{"compound": "the reaction SiH2N(CH3)2* → SiHN(CH3)2* + H* on Ni/Si-terminated NiSi(010) (axes b < a < c)", "method": "harmonic transition-state theory on rev-vdW-DF2", "remark": "this method missed its lab check on barriers", "log10 of the forward rate constant in s⁻¹ (200 °C)": 11.9, "log10 of the forward rate constant in s⁻¹ (300 °C)": 12.2, "log10 of the forward rate constant in s⁻¹ (400 °C)": 12.4, "log10 of the backward rate constant in s⁻¹ (300 °C, per site at unit coverages)": 8.3}
{"compound": "the gas-phase ion-pair formation e⁻ + ZnCl(NH2) → Zn(NH2)⁺ + Cl⁻ + e⁻", "method": "CCSD(T)//ωB97X-D3(BJ)", "remark": "not checked against measurements", "thermochemical threshold energy at 0 K [eV]": 9.08}
{"compound": "one Cs atom on free-standing monolayer 1H-WSe2 with one W vacancy", "system": "where it lands from below", "method": "r2SCAN+rVV10", "Bader charge of Cs [e]": 0.88, "Hirshfeld moment of Cs [μB]": 0.00, "net spin moment [μB]": 1, "shortest Cs-Se distance [Å]": 3.45}
{"compound": "amorphous WO₃ with 4.1 OH/nm² (model of the native oxide on W)", "system": "reaction Ru(dmpd)2 → C14H21Ru* + H* (by C-H scission; Ru(dmpd)2 = bis(2,4-dimethylpentadienyl)ruthenium), 1.46 nm² cell, gas at 10 Pa", "method": "transition-state theory on r2SCAN+rVV10", "remark": "this method missed its lab check on sticking probabilities; a higher saddle may lie on the way; a structure isn't fully relaxed; an unconfirmed saddle; an upper limit; one patch of a glass that a learned potential made; the product can fall back, so it assumes a further step that takes 1 s; with estimated vibrations", "log10 of the net rate per site in s⁻¹, ignoring competing reactions (150 °C)": -19.3, "log10 of the net rate per site in s⁻¹, ignoring competing reactions (250 °C)": -18.3, "log10 of the net rate per site in s⁻¹, ignoring competing reactions (350 °C)": -17.6, "log10 of the net rate per site in s⁻¹, ignoring competing reactions (450 °C)": -17.0}